Computed values

Q: What does DD-r2SCAN give for a W_{Si} center in 4H-carborundum (lowest-energy configuration for each charge state) (remark: not checked against measurements)?
A: The relaxation volume in charge state +1 with the Fermi level at the valence band maximum is 6.5 Å3, the ΔV_rel (q = +1, EF = EC) is 6.9 Å3, the ∂E^f/∂ε_biax, (001) plane, tensile ε > 0, q = +1, EF = VBM is -247 meV/%, the strain derivative of the defect formation energy for uniaxial stress along [100] (tensile strain positive), charge state +1, EF at the VBM, minimum over defect orientations is -107 meV/% and the strain coefficient of the formation energy (tension positive) for uniaxial loading along [100] with free lateral relaxation, most positive over orientations, charge +1, Fermi level at EV is -81 meV/%.

Q: What does HSE06-D3(BJ)//r2SCAN+rVV10 give for the reaction N-H* + HfCpCl3 → N-Hf(C5H5)Cl2* + HCl (HfCpCl3 = trichloro(cyclopentadienyl)hafnium) on amorphous Si3N4 with 4.3 NH2 and 4.3 NH per nm² (1.16 nm² cell) (remark: r2SCAN+rVV10 missed its lab check on barriers; its edge-sharing tetrahedra may be unusually reactive; one patch of a glass that a learned potential made; the slab has a lower form)?
A: The ΔE‡ (from the adsorbed state) is 0.83 eV, the ETS relative to the separated reactants is -0.87 eV and the highest barrier measured from an on-path minimum is 1.03 eV.

Task: estimate the r2SCAN result for an In atom (bonded to 5 O; 3.61 Å from the defect) at an O vacancy (charge 0; the missing O was bonded to 4 In; nearest metals In at 1.7 Å, In at 1.9 Å, In at 2.4 Å, In at 2.7 Å and In at 3.6 Å) in amorphous In-Ga-Zn-O (In:Ga:Zn = 2:1:1) (remark: such values missed their lab check, which had only other elements; a learned potential made the glass).
Answer: ¹¹⁵In quadrupole coupling C_Q (eQV_zz/h) 163 MHz and quadrupolar asymmetry parameter ηQ 0.36

Task: estimate the r2SCAN+rVV10 result for the HfO₂ (001) facet (monoclinic, aminated, bridging NH₂ density 3.8 nm⁻², bridging OH density 3.8 nm⁻²) after an areal HCl uptake of 1.9 nm⁻² (simulation cell with a 1.05 nm² cross-section parallel to the surface) (remark: a rebuilt layer, which a real surface needn't reach; the starting surface has a lower form).
Answer: mean net atomic charge (Bader) before modification, surface Hf that gains 1 added Cl neighbours 2.68 e, mean net atomic charge (Bader) after modification, surface Hf with 1 added Cl neighbours 2.69 e, mean length of the intact back bonds to N, O before the modification (surface Hf bonded to 1 Cl of the added atoms) 2.130 Å and mean length of the intact back bonds to N, O after the modification (surface Hf bonded to 1 Cl of the added atoms) 2.162 Å

Task: estimate the DD-RSH-CAM result for a W_{Al} center in YAl₃N₄ in #8 (ordered-alloy cell, site 2a, N coordination number 4, mean interatomic distance to these N atoms 1.96 Å) (remark: not converged with the cell's size; spin-orbit coupling matters here, and is left out; less sure for a partly filled d or f shell).
Answer: acceptor level (0/−1) above Ev 3.70 eV and acceptor level (0/−1) below Ec 0.57 eV

Task: estimate the rev-vdW-DF2 result for Pd_2/ML-WSe₂ (ML = monolayer) (most stable configuration found, no reaction with the surface) (remark: the same calculation in r2SCAN+rVV10 missed its lab check).
Answer: Eb = [n E_adatom/slab − E_cluster/slab − (n − 1) E_slab]/n 0.07 eV, detachment energy of one atom to an isolated adatom 0.13 eV, formation energy per atom relative to the bulk metal 1.99 eV and Eb/n relative to isolated gas-phase atoms (positive = bound) 2.03 eV

Q: What does RPBE ΔSCF on r2SCAN+rVV10 geometries give for a C atom (bonded to 3 H and C; one of 3 alike) of gaseous (tert-butyl)arsine (AsH2(tBu)) (isolated molecule) (remark: its lab check passed, but lacked some of these elements)?
A: The C 1s core ionization energy (vacuum-level reference, calibrated using one measured peak) is 290.46 eV and the C 1s chemical shift referenced to the carbon atom bonded to 4 H in the free CH₄ molecule is -0.38 eV.

Task: estimate the PBEsol result for rutile TiO2 with 5 Hf for Ti in 8 formula units (one quasi-random cell, stress-free, space group Imm2) (remark: not checked against measurements).
Answer: computed electronic band gap 2.6 eV

Q: What does scalar-relativistic PBE0 give for a pair of neutral As and Ag atoms in vacuum (unrestricted formalism, lowest electronic state obtained) (remark: unlike r2SCAN's)?
A: The number of spin-up minus spin-down electrons with the atoms 0.3 Å apart is 2.

Task: estimate the PBEsol result for the band of the antisymmetric deformation of GeH3 bonded to Si (2 modes per cell) at the reacting site after the step GeH4(g) → GeH3* + H* (at two neighbouring top atoms (bare Si and bare Si)) on otherwise hydrogen-terminated Si(111) surface (cell covering 1.2 square nanometres) (remark: the product may have lower forms).
Answer: intensity-weighted mean harmonic frequency 841 1/cm

Q: What does harmonic transition-state theory on optB88-vdW//rev-vdW-DF2 give for C₂H₅* → C₂H₄* + H* on Rh(211) (remark: the same calculation in rev-vdW-DF2 missed its lab check on barriers)?
A: The log10 k_fwd (s⁻¹) at 200 °C is 11.1, the log10 k_fwd (s⁻¹) at 300 °C is 11.4, the log10 k_fwd (s⁻¹) at 400 °C is 11.6 and the log10 of the reverse reaction rate per site in s⁻¹ at unit coverages and 300 °C is 7.5.

Q: What does harmonic transition-state theory on rev-vdW-DF2 give for the reaction TaH3Cp2* → TaH3(Cp)* + (Cp)* on Si-terminated TaSi2(10-12) (remark: this method missed its lab check on barriers; it probably has a faster way to split; DFT didn't follow the whole path)?
A: The log10 k_fwd (s⁻¹) at 200 °C is 4.0, the log10 k_fwd (s⁻¹) at 300 °C is 5.6, the log10 k_fwd (s⁻¹) at 400 °C is 6.7 and the log10 of the probability of reaction per surface impingement from the gas at 300 °C is -0.5.

Q: What does harmonic transition-state theory on RPBE//rev-vdW-DF2 give for the acetylacetonate-loss step Al(C5H7O2)Cl₂* → AlCl₂* + C5H7O2* on CoAl(110) (mixed Al/Co termination) (acac: acetylacetonate) (remark: the reactant is unbound in this method, so this means little)?
A: The log10 k_fwd (s⁻¹) at 200 °C is 6.1, the log10 k_fwd (s⁻¹) at 300 °C is 7.3 and the log10 k_fwd (s⁻¹) at 400 °C is 8.2.

Task: estimate the r2SCAN+rVV10 result for a slab model of the monoclinic ZrO₂ (111) surface (P21/c, free-standing, 3 cation layers) (lateral cell dimensions optimized, as-cut areas used, no adsorbates) (remark: this method missed its lab check).
Answer: percent change in the distance between cation planes 1 and 2 with respect to the bulk (counting inward from each surface and averaging the two) 1.7 %

Q: What does r2SCAN on HSE06 geometries give for a Va_{O}-Va_{O} pair in cubic yttrium(III) oxide (charge -1, spin 1/2, about C2 symmetry, nucleus: O with 4 Y at 2.22 to 2.30 Å, 4.54 Å from the atom with the most spin, mean of 2 alike) (remark: in a test radical the isotropic part was over 25% off the all-electron value)?
A: The ¹⁷O isotropic hyperfine coupling constant is -7.18 MHz and the ¹⁷O dipolar hyperfine coupling T (A∥ = a_iso + 2T) is -1.84 MHz.

Task: estimate the HSE06 result for a W_{In}-Va_{Zn} pair in InGaZnO₄ (indium gallium zinc oxide) in #10 (cation-ordered cell, minimum-energy defect configuration for every charge state) (remark: the supercell may bias an open shell's anisotropy; not checked against measurements).
Answer: lowest principal elastic dipole moment at charge 0 (positive sign: defect expands the lattice) -6.2 eV, P2 (q = 0), elastic dipole tensor eigenvalue with P1 ≤ P2 ≤ P3 (positive for expansion) -4.1 eV and largest eigenvalue of the defect force-dipole tensor at charge 0 (positive when the defect expands the lattice) 1.1 eV

Task: estimate the r2SCAN+rVV10 result for the reaction AsH3(g) + Cl* → AsH2* + HCl(g) (exchange with a surface group; the molecule's H atom bonds to the surface group's Cl atom, and the rest of the molecule stays on the surface) at a surface In atom on otherwise bare InP(001)-(2×4) with surface heterodimers (H bonded to a neighbouring P, A = 2.77 nm² per cell).
Answer: d(H–Cl) at the TS (bond formed) 1.44 Å, d(As–H) at the TS (bond cleaved) 1.99 Å, d(In–Cl) at the TS (bond cleaved) 2.80 Å and minimum possible magnitude of the imaginary frequency at the saddle point 89 1/cm

Task: estimate the r2SCAN+rVV10 result for NaTaO₃ with the perovskite structure (orthorhombic Pnma crystal, free of mechanical stress) (remark: not checked against measurements).
Answer: average distance from Na to its bonded neighbors 2.517 Å, min. Na bond length 2.357 Å, ECN of Na 7.7, maximum atomic displacement of Na relative to its ideal position 0.17 Å, average distance from Ta to its bonded neighbors 1.979 Å and min. Ta bond length 1.978 Å

Q: What does RPBE give for a regular Hf-O bond near the interface of amorphous HfO2 on amorphous InGa3Zn2O8 (3.0 Å into the amorphous HfO2 from interface 1, total charge 0, reaction: Hf-O + H2O → Hf-OH + H-O) (remark: one path at one site in one model; may include a change elsewhere in the stack; the reactants have a lower arrangement; not checked against measurements)?
A: The initial-state energy, EIS, with the lone neutral site and H₂O in the gas phase as the energy zero is 1.22 eV.

Q: What does LAK on r2SCAN geometries give for an O atom (bonded to 2 In and 1 Ga at 1.86 to 2.10 Å) in amorphous In-Ga-Zn-O (In:Ga:Zn = 4:2:3) (sample 3, generated by quenching, no defect introduced) (remark: such values missed their lab check; a learned potential made the glass)?
A: The ¹⁷O quadrupole coupling C_Q (eQV_zz/h) is 5.87 MHz.

Q: What does r2SCAN give for amorphous In-Ga-Zn-O (In:Ga:Zn = 2:2:1) (remark: a learned potential made the glass)?
A: The fraction of oxygen atoms in 3-fold coordination is 60 %, the fraction of oxygen atoms in 4-fold coordination is 40 % and the fraction of oxygen atoms in 5-fold coordination is 1 %.

Task: estimate the ωB97M-V/SMD//B3LYP-D4 result for the transition state in the aqueous cleavage of the Al-O bond of [Al(OH)3-OSi(OH)3]⁻ (a cluster model of a silicate of Al) by acid hydrolysis with H3O⁺ (3 further explicit waters, etchant at 1 mol/L, hydrolysis; at this point: Al-O breaks).
Answer: Al-O Wiberg bond order (bond to the leaving group) 0.10, charge of the central Al in Knizia's intrinsic atomic orbital scheme 1.53 e and intrinsic atomic orbital (IAO) charge of the departing oxygen -0.88 e

Task: estimate the r2SCAN + SOC + Boltzmann transport result for D022 niobium trialuminide in #139 (Al3Ti-type structure) (remark: the same calculation in r2SCAN missed its lab check).
Answer: electrical resistivity due to phonon scattering at 673 K, current along a 62.6 uOhm cm, ρc(673 K), phonon-limited 40.2 uOhm cm and average electrical resistivity over crystal directions at 673 K, phonon scattering only 52.8 uOhm cm

Q: What does HSE06 on r2SCAN geometries give for a Ga atom (bonded to 4 O; 3.85 Å from the defect) at an O vacancy holding two H (charge +2; as one H on metal and a hydroxyl; the missing O was bonded to 1 Ga and 3 Zn; nearest metals Ga at 1.8 Å, Zn at 2.1 Å, Zn at 2.3 Å, Zn at 2.8 Å and Zn at 3.3 Å) in amorphous In-Ga-Zn-O (In:Ga:Zn = 1:3:6) (remark: such values missed their lab check; a learned potential made the glass; the structure isn't a minimum in HSE06)?
A: The ⁷¹Ga quadrupolar coupling constant C_Q is 17.5 MHz.

Q: What does transition-state theory on HSE06-D3(BJ)//r2SCAN+rVV10 give for the reaction [C6H5N]H* + Ru(EtCp)2 → [C6H5N]Ru(EtCp)* + EtCpH (Ru(EtCp)2 = bis(ethylcyclopentadienyl)ruthenium) at a full inhibitor layer of aniline (bound by aniline + OH* → C6H6N* + H2O; 3.9 per nm²), less one molecule per cell, on OH-terminated amorphous Ta₂O₅ (4.7 OH nm⁻²) (supercell area 1.27 nm², p_gas = 10 Pa) (remark: not checked against measurements; crowded by its periodic images; one patch of a glass that a learned potential made; the slab has a lower form; with estimated vibrations)?
A: The log10(r_net / s⁻¹) per site at 150 °C, competing reactions neglected is -28.9, the log10(r_net / s⁻¹) per site at 250 °C, competing reactions neglected is -23.8 and the log10(r_net / s⁻¹) per site at 350 °C, competing reactions neglected is -20.4.

Q: What does r2SCAN ΔSCF on r2SCAN+rVV10 geometries give for a Ru atom (in C5H5Ru; bonded to 5 C, and to O and 3 Ir of the surface) of the adsorbed product of the step RuCp2 → Ru(C5H5)* + C5H5* on (111) surface of iridium with 25% of its fcc hollows occupied by oxygen in a 2×2 superstructure (adsorbate coverage of 0.98 per nm²) (remark: its lab check passed, but had no case like this; its calibration, in a metal, may not carry over; the product may have lower forms; less sure for a transition metal in a compound)?
A: The ruthenium 3d5/2 electron binding energy below the Fermi level after calibration against a single experimental peak is 279.96 eV.

Q: What does RPBE on rescaled r2SCAN geometries give for a free-standing 0.95 nm diameter [100] nanowire of RuAl in Pm-3m (16 atoms per repeat, as Al8Ru8, 300 K, current along the wire) (remark: not checked against measurements; functionals differ widely on its moments)?
A: The G_ball (ΔEF = -0.2 eV) is 13.2 G₀, the G_ball (ΔEF = -0.1 eV) is 12.4 G₀, the G_ball (ΔEF = +0.1 eV) is 12.6 G₀ and the G_ball (ΔEF = +0.2 eV) is 10.7 G₀.

Q: What does RPBE on r2SCAN geometries give for a primary Mg recoil in MgO (magnesia) in #225 (PKA bonded to 6 O, 184-atom supercell, T = 0 K, recoil about 3° off [100] and 3° from the direction to a bonded neighbor, impact parameter 0.1 Å with the O atom 2.1 Å ahead, single trajectory at a PKA energy of 117 eV) (remark: not checked against measurements)?
A: The stored defect energy after relaxation is 10.15 eV.

Q: What does PBEsol + Landauer transport give for the Σ9 (221)[1-10] symmetric tilt grain boundary in bcc Ta (remark: the same calculation in r2SCAN missed its lab check)?
A: The AR is 0.974 fΩ m², the mean electron reflectivity is 63.3 % and the area-normalized Landauer conductance is 0.6491 ×10¹⁵ S/m².

Task: estimate the r2SCAN+rVV10//rev-vdW-DF2 result for layer of F adatoms on the (0001) surface of Ti₅Si₃ with mixed Si-Ti termination (1.44 nm² of surface per periodic cell) (remark: not checked against measurements; the surface itself rearranges; run without spin, with rev-vdW-DF2's change with spin added).
Answer: integral formation energy per adsorbate at 14.6 nm⁻², referred to gaseous F₂ -4.19 eV

Task: estimate the HISS result for Al replacing In, plus added H, near the interface of an amorphous HfO₂ layer on amorphous In₃GaZn₂O₈ (within non-crystalline In₃GaZn₂O₈, 1.5 Å from interface no. 1) (remark: one site in one model; includes a wider rearrangement of the stack; the passivant doesn't stay bonded at the defect; not checked against measurements).
Answer: binding energy Eb referenced to an isolated H atom, positive for a bound state, for the Fermi level at the valence band maximum of amorphous In₃GaZn₂O₈ 4.71 eV

Q: What does ωB97X-D3(BJ) give for the Co(CO)₂(NO)···Si₂H₆ precursor complex on the gas-phase oxidative-addition pathway to Co(SiH₃)₂(CO)₂(NO) (spin-zero state) (remark: spin-contaminated)?
A: The interatomic distance for the Si–Si bond that undergoes cleavage is 2.32 Å, the breaking Si–Si bond order from Mayer analysis is 0.93, the Co–Si distance for the shorter bond formed in the reaction is 2.53 Å, the Mayer bond order (MBO) of the shorter Co–Si bond made in the reaction is 0.39, the r(Co–Si) for the longer of the bonds formed in the reaction is 3.42 Å and the Mayer BO of the longer Co-Si bond created by the reaction is 0.05.